crystal  system  functional  remark  quadrupole coupling C_Q of ⁷¹Ga [MHz]
amorphous InGaZnO₄ quenched at 270 K/ps  Ga atom (bonded to 4 O; 3.21 Å from the defect) at interstitial H (charge -1; as H on metal; nearest metals Zn at 1.7 Å, Zn at 1.7 Å, Zn at 2.4 Å, Zn at 2.5 Å and Zn at 3.0 Å)  HSE06 on r2SCAN geometries  such values missed their lab check; a learned potential made the glass; usually not the lowest form at this charge  20.8